reaction Ti(N(CH3)2)2Cl2(g) + 4 SiH3N(CH3)2(g) → TiSi2(s) + 6 CH3NCH2(g) + 2 SiH3Cl(g) + 6 H2(g)
functional: RPBE//rev-vdW-DF2
remark: this method missed its lab check, putting depositions too far uphill
electronic reaction energy: 7.42 eV
reaction free energy with each gas at 1 bar (200 °C): 0.69 eV
reaction free energy with each gas at 1 bar (300 °C): -0.46 eV
reaction free energy with each gas at 1 bar (400 °C): -1.63 eV

the aqueous cleavage of the Cd-Se bond of Cd(OH)(H2O)2-SeH (a cluster model of CdSe) by acid hydrolysis with H3O⁺, 3 further explicit waters, etchant at 1 mol/L, hydrolysis
functional: ωB97M-V/SMD//B3LYP-D4
remark: this method missed its lab check; a structure keeps a stray imaginary mode; includes the metal's uptake of water; the metal may hold too few waters
Gibbs energy of the transition state relative to the separated reactants (2 Cd-O bonds form and Cd-Se breaks, 25 °C): -7.8 kJ/mol

Sb-substituted R3m InGaZnO4 (In-site fraction 4%, dopant density 4.9×10²⁰ cm⁻³), periodically doped crystal, Ga and Zn segregated by layer, neutral dopants, cell held at the pristine r2SCAN size and shape, no spin-orbit interaction
functional: TASK on r²SCAN geometries
remark: not checked against measurements
calculated mean energy of the impurity band in the gap (above the valence band edge): 1.81 eV
calculated bottom of the impurity band in the gap (above the valence band edge): 1.72 eV
calculated top of the impurity band in the gap (above the valence band edge): 1.83 eV
filling of the impurity band in the gap: 100 %
share on Sb of the impurity band in the gap: 32 %
share on Sb's neighbors of the impurity band in the gap: 53 %

Ir(111) (clean), band of the Mo-Cl stretch of Cl bonded to Mo (one mode per cell) at the reacting site after the step MoO2Cl2 → MoO2Cl* + Cl*, simulation cell of 1.0 nm²
functional: rev-vdW-DF2
remark: the product may have lower forms
mean length of the stretching bonds: 2.261 Å

amorphous indium gallium oxide with an atomic In:Ga ratio of 1:2, Ga atom (bonded to 4 O; to 5 O without the defect; 3.40 Å from the defect) at interstitial H (charge -1; as a hydroxyl; nearest metals Ga at 2.4 Å, Ga at 2.6 Å, In at 2.7 Å, Ga at 2.9 Å and In at 2.9 Å)
functional: LAK on r²SCAN geometries
remark: such values missed their lab check; a learned potential made the glass; metals trap two of the electrons, and in HSE06 such forms are almost never as stable as charge +1; includes a lasting rearrangement of the glass
quadrupole coupling C_Q of ⁷¹Ga: 20.0 MHz

ZrSiO4 in I41/amd, Al on Si's site next to a vacancy of O, charge 0, spin 1/2, about Cs symmetry, nucleus: Zr with 8 O at 2.12 to 2.28 Å, 3.63 Å from the atom with the most spin
functional: r²SCAN on HSE06 geometries
quadrupole coupling eQVzz/h of ⁹¹Zr: -25.7 MHz
net spin on the atom (in its Voronoi cell): 0.008 electrons

the reaction O2* → 2 O* on Rh(111) precovered with 2.5 Me-amd per nm², 1.57 nm² cell, Me-amd: N,N'-dimethylacetamidinate
functional: r²SCAN+rVV10//rev-vdW-DF2
remark: not checked against measurements; the slab's lower magnetic state isn't used
reaction energy (each species adsorbed separately): -2.69 eV

an O vacancy near the interface of HfO2 on Ge(001), 0.2 Å into the amorphous HfO2 from interface 2, the lower (001) face of Ge against HfO2, at a site bonded to 2 Ge + 1 Hf
functional: HISS
remark: one site in one model; one charge is only metastable; the same calculation in HSE06 missed its lab check
transition level above valence band of Ge (-1/-2): 1.07 eV

amorphous oxide with a metal composition of In:Ga:Zn = 1:3:6, Zn atom (with a share of the trapped electrons; neighbours O at 1.98 and 2.07 Å; H at 1.69 Å; nearest metal Ga at 2.58 Å; 1.67 Å from the defect) at an O vacancy with one H 2.9 Å away (charge -1; as H on metal; the missing O was bonded to 1 Ga and 3 Zn; the metals nearest to the vacant site are Zn at 1.7 Å, Ga at 1.7 Å, Zn at 1.7 Å, Zn at 2.6 Å and Zn at 2.9 Å)
functional: DFT-r2SCAN
remark: such values missed their lab check; a learned potential made the glass; metals trap two of the electrons, and in HSE06 such forms are almost never as stable as charge +1
quadrupole coupling C_Q of ⁶⁷Zn: 16.7 MHz
field-gradient asymmetry η: 0.61

hydroxylated monoclinic HfO2(-111), with 2.3 terminal OH and 2.3 bridging OH per nm², band of the O-H stretch of OH bonded to Hf (one mode per cell) at the reacting site before the step O-H* + ZrCl4 → O-ZrCl3* + HCl, 1.3 nm² cell
functional: r²SCAN+rVV10
remark: not checked against measurements
infrared intensity (per cell, field normal to the surface): 12 km/mol

the reaction Hf(NH)Br3* → Hf(NH)Br2* + Br* on Hf/N-terminated HfN(100)
functional: rev-vdW-DF2
remark: this method missed its lab check
activation barrier from the adsorbed reactant: 0.71 eV

amorphous LaAlO3 network, one Ar atom, at one cell's bottleneck, in a ring of 1 Al, 4 La and 5 O atoms, centred 1.65 Å from the nearest atom of the undisturbed glass, closest contact Ar to O 2.60 Å
functional: r²SCAN+rVV10
remark: a learned potential made the glass; bonds of the glass change
length of the hop over the barrier: 3.3 Å
largest net move of an atom of the glass in the hop over the barrier: 0.9 Å
barrier of that single hop from its shallower side (at coarser settings): 0.55 eV
barrier of that single hop from its deeper side (at coarser settings): 0.57 eV

Rh(CH2CHCH2)(CO)2 adsorbed on Si-terminated MnP-type RhSi(011) (axes b < a < c) precovered with 3.8 N(CH3)2 per nm², A = 1.58 nm²
functional: rev-vdW-DF2
net Bader charge on the adsorbate: -1.32 e
work function change on adsorption: 0.15 eV
highest harmonic wavenumber of the adsorbate: 3165 cm-1

cobalt segregated at the Ir(111)∥N-terminated wz-AlN(000-1) coincidence interface, energetically preferred site, 0.77 nm² of interface per solute atom, 4:3 surface cells matched at 30°, mismatch strain of 1% and 1% taken up by AlN
functional: DFT-r2SCAN
remark: an idealized interface, with no sites tried inside the AlN
shortest Co-Ir distance from the solute: 2.53 Å
shortest Co-Al distance from the solute: 2.74 Å
shortest Co-N distance from the solute: 2.88 Å
Bader charge of the Co solute: 0.65 e
Hirshfeld magnetic moment of the Co solute: 2.06 μB
Voronoi volume of the Co solute: 13.8 Å³

otherwise H-covered AlN(0001), reaction InCH3(g) + NH2* → NH(InH(CH3))* (insertion in a surface bond) at a surface Al atom, H on three top atoms in four, a neighbouring Al bears H, 1.00 nm² cell
functional: r²SCAN+rVV10
remark: not checked against measurements; a higher saddle may lie on the way; a lower path may exist; the path was followed in a higher electronic state; the surface rearranged as it relaxed
activation barrier (from the adsorbed state): 2.95 eV
transition-state energy (relative to the separated reactants): 0.39 eV
reverse barrier: 1.91 eV

monoclinic (P21/c) HfO2 with Sr on 3.12% of the cation sites, compensating vacancies on 1.56% of the O sites and uncompensated vacancies on 1.56% of the O sites, stress-free, one quasi-random Hf31SrO62 cell
functional: r²SCAN+rVV10
effective coordination number of Sr: 5.1
mean bond length of Sr: 2.445 Å
effective coordination number of Hf: 6.5
mean bond length of Hf: 2.122 Å
effective coordination number of O: 3.4
mean bond length of O: 2.125 Å

Ge dangling bond (backed by three Si) with added OH near the interface of SiO2 on relaxed Si0.75Ge0.25(001), in the Si0.75Ge0.25, 0.6 Å away from interface 2
functional: DFT-HSE06
remark: one site in one model; shallow levels aren't counted; a lower structure may be missing
stable charge across the gap of Si0.75Ge0.25: 0.00 e

amorphous oxide with a metal composition of In:Ga:Zn = 2:1:3, Zn atom (bonded to 4 O; 3.32 Å from the defect) at interstitial H (charge +1; as a hydroxyl; nearest metals Zn at 2.3 Å, Ga at 2.5 Å, Ga at 2.6 Å, In at 2.6 Å and In at 2.9 Å)
functional: LAK on r²SCAN geometries
remark: such values missed their lab check; a learned potential made the glass; the sign means little, as η is near 1
quadrupole coupling C_Q of ⁶⁷Zn: 20.1 MHz

RuCp2 adsorbed on fluorinated bixbyite In2O3(111), with 10.1 F per nm², coverage 0.56 per nm², intact
functional: r²SCAN+rVV10
remark: the gap nearly closes, so it's sensitive to the cell and method; one of several forms of this termination
deformation energy of the surface: 0.19 eV
deformation energy of the adsorbate: 0.02 eV
interaction energy of the deformed adsorbate and surface: -1.15 eV
nonlocal dispersion term of the adsorption energy: -0.50 eV

Sb-for-Si substitution at the commensurate interface of tetragonal MoSi2(110) with two-layer graphene, area per solute 0.71 nm², commensurate at 4:13 surface cells, twist angle of 13.9°, in-plane strains of 2.1% and 1.8% in the graphene
functional: r²SCAN+rVV10
remark: the same calculation in r2SCAN missed its lab check; an idealized interface, with no sites tried inside the graphene
Rice-Wang change in the work of separation per solute atom (negative if embrittling) (solute on the MoSi2 fracture surface): -0.76 eV
change in the work of separation per area (solute on the MoSi2 fracture surface): -0.17 J/m²

B1 MgO, sodium-nitrogen pair (Na_Mg–N_O), charge +3, spin 1/2, about C1 symmetry, nucleus: Mg with 5 O at 1.87 to 2.47 Å and 1 N at 1.96 Å, 1.96 Å from the atom with the most spin
functional: PBEsol on HSE06 geometries
quadrupole coupling eQVzz/h of ²⁵Mg: 12.4 MHz
net spin on the atom (in its Voronoi cell): 0.024 electrons

amorphous gallium zinc oxide with an atomic Ga:Zn ratio of 1:2, O atom (bonded to 4 Zn; 2.71 Å from the defect) at an O vacancy holding two H (charge +2; as one H on metal and a hydroxyl; the missing O was bonded to 1 Ga and 3 Zn; nearest metals Ga at 1.7 Å, Zn at 2.3 Å, Zn at 2.8 Å, Zn at 3.0 Å and Zn at 3.4 Å)
functional: DFT-r2SCAN
remark: such values missed their lab check; a learned potential made the glass; the sign means little, as η is near 1
quadrupole coupling C_Q of ¹⁷O: 1.17 MHz
field-gradient asymmetry η: 0.93

an O vacancy near the interface of GeO2 on Ge(001), 0.6 Å into the amorphous GeO2 from interface 1, total charge 0, reaction: among the atoms of Ge-Ge + NH3, a step that breaks N-H and forms Ge-H
functional: HSE06 + transition-state theory with a kT/h prefactor
remark: one path at one site in one model; a more direct path may be much lower; an end point may not be fully relaxed; the path dips below its start; not checked against measurements
log10 of the zero-point-corrected forward rate per second (at 125 °C): 10.4
log10 of the zero-point-corrected forward rate per second (at 400 °C): 11.7

Au(111) (clean surface), Cl atom (bonded to 3 Au of the surface) of the adsorbed product of the step SiH2Cl2 → SiH2Cl* + Cl*, coverage 0.86 × 10¹⁴ cm⁻²
functional: RPBE ΔSCF on r²SCAN+rVV10 geometries
remark: not checked against measurements; the real surface's full reconstruction is left out; the product may have lower forms
core-level Cl 2p3/2 binding-energy shift (relative to Cl bonded to Si in gaseous SiH2Cl2, after adding the adsorbate-free surface's work function): -3.90 eV

lone Mn ad-atom directly on GaN(10-10), with no layer in between
functional: r²SCAN+rVV10
remark: this method missed its lab check on metal adatoms; one such structure, met by chance
adsorption energy from the free atom, once it has entered or rearranged the surface: -3.111 eV

a-SiO_x with x = 1.5 (simulation cell: Si44O66), reaction Si-Si + H2 → Si-H + H-Si of one molecule with one Si-Si bond, breaking one 2.36 Å bond picked to give a low-energy transition state, where the target Si bonds to 2 O and 2 Si and the outgoing Si to 2 O and 2 Si, making angles of 97°, 115° and 117° with the bond being broken
functional: r²SCAN+rVV10
remark: this method missed its lab check on reaction energies; the glass is a bond-switching model
reaction energy (from the free gas and the empty glass, negative if favourable): 0.55 eV

dmap adsorbed on Al-terminated NiAl(100), dmap: 1-dimethylamino-2-propoxide
functional: r²SCAN+rVV10//rev-vdW-DF2
remark: the same calculation in rev-vdW-DF2 missed its lab check
formation energy (against CH4(g), H2O(g), NH3(g) and H2(g)): 2.21 eV

WN(0001)/w-GaN(0001)/WN(0001) junction in short circuit with W termination of both electrodes, 8 cation planes thick, NiAs-type WN strained to fit the film, single domain
functional: self-consistent HSE06 on r²SCAN+rVV10 geometries
remark: not checked against measurements; an interface reacted; carriers spilled into the film in r2SCAN+rVV10, so barriers and fields reflect a pinned band edge, not the interface; a hybrid is unreliable in the metal
out-of-plane electric field in the film (negative if it opposes the polarization): 4.4 MV/cm

amorphous gallium zinc oxide with an atomic Ga:Zn ratio of 1:1, O atom (bonded to 2 Ga and 2 Zn; to 2 Ga and 1 Zn without the defect; 2.05 Å from the defect) at an O vacancy (charge +2; the missing O was bonded to 2 Ga and 1 Zn; nearest metals Ga at 1.7 Å, Ga at 2.0 Å, Zn at 2.3 Å, Ga at 2.6 Å and Ga at 2.7 Å)
functional: LAK on r²SCAN geometries
remark: such values missed their lab check; a learned potential made the glass
quadrupole coupling C_Q of ¹⁷O: -2.66 MHz

amorphous indium zinc oxide with an atomic In:Zn ratio of 1:5, Zn atom (bonded to 4 O; 2.49 Å from the defect) at interstitial H (charge -1; as a hydroxyl; nearest metals Zn at 2.4 Å, Zn at 2.5 Å, Zn at 2.7 Å, Zn at 2.8 Å and Zn at 2.8 Å)
functional: DFT-r2SCAN
remark: not checked against measurements; a learned potential made the glass; it may ionize in a larger cell; metals trap two of the electrons, and in HSE06 such forms are almost never as stable as charge +1; without the cell's charged background, about 0.2 eV higher per unit of positive charge; with the core hole its sign may differ
initial-state Zn 1s binding-energy shift (relative to its element's mean in the defect-free film): -0.12 eV
initial-state Zn 1s binding-energy shift (relative to the same atom without the defect): -0.14 eV

cubic Y2O3 in #206, chlorine atom occupying an oxygen lattice site (Cl_O), charge 0, spin 1/2, about C1 symmetry, nucleus: Y with 6 O at 2.23 to 2.37 Å, 3.54 Å from the atom with the most spin
functional: DD-PBE0 on HSE06 geometries
remark: hardly checked against measurements for such a metal; the orbital term is left out, and may be large; the isotropic part lacks core polarization
isotropic ⁸⁹Y hyperfine coupling a: -25.5 MHz
axial ⁸⁹Y hyperfine coupling b (A∥ = a + 2b): -3.24 MHz

otherwise H-terminated Ge(001)-(2×1), reaction InCl3(g) → InCl2* + Cl* (dissociative adsorption) at the two atoms of one dimer (bare Ge and bare Ge), surface supercell of 2.56 nm²
functional: r²SCAN+rVV10
remark: this method missed its lab check on barriers; a higher saddle may lie on the way; no saddle was found
activation barrier (from the start of the path): 0.14 eV